{"formula": "magnesium chromate", "sg": "C2/m, #12", "case": "p-type carriers", "xc": "HSE06 + spin-orbit coupling", "remark": "The holes are so heavy that they may hop rather than move in bands, which the calculation assumes", "Seebeck coefficient S at T = 600 K and doping concentration 1e+18 cm⁻³ [μV/K]": 802, "Seebeck coefficient S at T = 600 K and doping concentration 1e+19 cm⁻³ [μV/K]": 603, "Seebeck coefficient S at T = 600 K and doping concentration 1e+20 cm⁻³ [μV/K]": 405, "Seebeck coefficient S at T = 600 K and doping concentration 1e+21 cm⁻³ [μV/K]": 203}
{"formula": "CsGdZnSe3", "sg": "Cmcm, #63", "xc": "r2SCAN+rVV10", "Zn rms displacement from equilibrium along a, ⟨u_a²⟩^(1/2), at 298 K [Å]": 0.116, "root-mean-square displacement of zinc atoms along b at 298 K [Å]": 0.133, "root mean square atomic displacement (Zn, ∥ c, 298 K) [Å]": 0.102, "Se rms displacement from equilibrium along a, ⟨u_a²⟩^(1/2), at 298 K [Å]": 0.100, "root-mean-square displacement of selenium atoms along b at 298 K [Å]": 0.112, "root mean square atomic displacement (Se, ∥ c, 298 K) [Å]": 0.103}
{"formula": "titanium(IV) iodate", "sg": "P-1, #2", "case": "n-type carriers", "xc": "HSE06 + spin-orbit coupling", "maximum PF/τ at 300 K with a Seebeck coefficient of at least 100 μV/K in magnitude [×10¹⁰ W/(m K² s)]": 4.2}
{"formula": "cubic SrTiO3", "sg": "Pm-3m", "case": "electrons", "xc": "r2SCAN + spin-orbit coupling", "Seebeck coefficient S at T = 300 K and doping concentration 1e+18 cm⁻³ [μV/K]": -602, "Seebeck coefficient S at T = 300 K and doping concentration 1e+19 cm⁻³ [μV/K]": -405, "Seebeck coefficient S at T = 300 K and doping concentration 1e+20 cm⁻³ [μV/K]": -218, "Seebeck coefficient S at T = 300 K and doping concentration 1e+21 cm⁻³ [μV/K]": -80}